As measured, Ta (Im-3m) has a Poisson's ratio of 0.35 (body-centered cubic), a longitudinal speed of sound of 4240 m/s (293 K), a transverse speed of sound of 2090 m/s (isotropic, derived from tabulated elastic moduli) and a Debye temperature of 247 K. With PBEsol, we obtain for Ta (Im-3m) a highest Γ-point phonon frequency of the simulation cell of 169.5 cm-1, a Hill-averaged Poisson ratio of 0.345, an isotropic aggregate VP of 4.255 km s⁻¹, a polycrystalline transverse sound velocity of 2.069 km s⁻¹ and a Debye temperature from elastic constants of 265.7 K. With LDA, we obtain for Ba4Cl5F3 (P-43m) a highest Γ-point phonon frequency of the simulation cell of 230.5 cm-1.